Calculated properties

According to LAK, Zr8AgAuIn2 (space group C2/m) has a DOS within ~0.4 eV of E$_{F}$ of 0.812 states/eV per atom.

At the DFT (r2SCAN) level, arsenopyrite-type FeAsTe (uniaxially strained by -3% along [010], zero transverse strain) (remark: without LO-TO splitting) shows a maximum zone-center phonon frequency (no LO-TO splitting) of 342 1/cm.

According to DFT (r2SCAN), cuprite (cuprous oxide) ([110], [001] shear strain component = +1.5%) has a frequency of the lowest Γ-point optical mode (negative values denote imaginary frequencies) of 71.31 1/cm.

At the DFT (PBEsol) level, triclinic PbCuAsO$_{4}$ (space group P$\bar{1}$) ((001) in-plane biaxial strain of +1.5%, no out-of-plane cell relaxation) shows a strain energy of 2.113 meV per atom and a mean in-plane normal stress in the tension-positive convention of 1.423 GPa.

At the DFT (PBEsol) level, FeCu4S4 (space group I-42m) (at 3 GPa) shows a frequency of the lowest Γ-point optical mode (negative values denote imaginary frequencies) of 79.64 1/cm.

At the r2SCAN+D3(BJ)-ATM level, Sc3Cu2Zn (space group P4/mmm) (-0.5% uniaxial strain along [110]) shows a DOS within ~0.2 eV of E$_{F}$ of 0.623 states/eV per atom, a strain energy of 0.134 meV per atom and a stress along the uniaxial loading direction (positive for tension) of -0.647 GPa.

At the CAM-B3LYP level, orthorhombic sodium palladium sulfide (Na$_{2}$PdS$_{2}$) (space group Immm) shows a calculated electronic band gap of 4.38 eV.

At the SCAN+rVV10 level, monoclinic GaKSSe (space group C2/m) shows a conduction-band effective mass of 0.94 m_e.

According to DFT (PBEsol), tetragonal cadmium mercury zinc sulfide (CdHgZn$_{2}$S$_{4}$) (space group I$\bar{4}$) (same cell size and shape as CdHgZn$_{2}$Se$_{4}$) (remark: without LO-TO splitting) has a maximum zone-center phonon frequency (no LO-TO splitting) of 249 1/cm.

According to SCAN, NbWV2Ge2 (space group P4mm) has a volume per atom of 14.7 Å³/atom.

At the TM level, CaInAl (space group P-62m) shows a calculated electronic band gap of 0.00 eV.

At the r2SCAN+D3(BJ) level, Ba3SiS5 (space group I4/mcm) shows a frequency of the lowest Γ-point optical mode (negative values denote imaginary frequencies) of 48.26 1/cm, an average ε$_{∞}$ of 4.848, a n$_{∞}$ (orientational average) of 2.202 and a birefringence Δn (n$_{e}$ − n$_{o}$) of 0.015.

According to PET-OMat-S (machine-learned potential), tetragonal magnesium zinc oxide (MgZn$_{2}$O$_{3}$) (space group I$\bar{4}$m2) (pressure: 8 GPa) has an average lattice thermal conductivity at 300 K of 33.76 W/m-K, a κ$_{ph}$(300 K) perpendicular to the c axis of 37.91 W/m-K and a Tr(κ$_{L}$)/3 at 300 K with zero isotopic mass variance of 36.78 W/m-K.

At the hybrid DFT (HSE06) level, tetragonal intermetallic CaZr$_{2}$Ir$_{2}$ (space group I4/mmm) ((001) in-plane biaxial strain of +3%, no out-of-plane cell relaxation) shows a calculated electronic band gap of 0.00 eV.

At the DFT (PBEsol) level, rhombohedral intermetallic La$_{4}$Sc (space group R$\bar{3}$m) (pressure: 2 GPa) (remark: without LO-TO splitting) shows a maximum zone-center phonon frequency (no LO-TO splitting) of 156 1/cm.

At the evGW0@PBEsol level, monoclinic C$_{2}$H$_{3}$AgClN (space group P2$_{1}$/m) (pressure: 4.5 GPa) shows a calculated minimum direct energy gap of 5.201 eV.

At the DFT-LDA level, Hg5S2Se2Te (space group Imm2) shows a volume per atom of 27.8 Å³/atom.

At the DFT-LDA level, SnCl2 (space group C2/m) (-1.2% biaxial strain in the (100) plane) shows a strain energy of 0.564 meV per atom and a mean in-plane normal stress in the tension-positive convention of -0.308 GPa.

According to DFT-LDA, tetragonal SrGa$_{2}$S$_{4}$ (strontium thiogallate) (space group I422) has a formation energy of -1.26 eV atom⁻¹.

According to r2SCAN+D3(BJ), triclinic SnZr$_{2}$S$_{5}$Te (space group P1) has a crystal density of 4.332 g/cc, a mean NN distance of 2.572 Å, an a-axis lattice constant of 6.435 Å, a b of 6.510 Å, a unit-cell edge length c of 7.169 Å and an avg. NN distance at the Zr site (5 neighbors) of 2.563 Å.

According to r2SCAN+SOC, TaRu5Si4 (space group P4/mmm) (+0.75% biaxial strain in the (110) plane) (remark: doubtful) has a strain energy of 1.836 meV per atom.

At the MACE-MPA-0+D3(BJ) (machine-learned potential) level, Na2SiGeH6 (space group Pm) shows a formation energy of -0.13 eV atom⁻¹.

According to GW (G₀W₀@r2SCAN), orthorhombic Ga$_{3}$InNP$_{2}$As (space group Pmm2) (ε$_{biax}$ = -1.5% in the (001) plane) has a calculated electronic band gap of 0.59 eV.

According to hybrid DFT (HSE06), CdAu5Al (space group P4/mmm) (remark: doubtful: it includes the strain energy of another functional's geometry) has a formation energy of -0.22 eV atom⁻¹.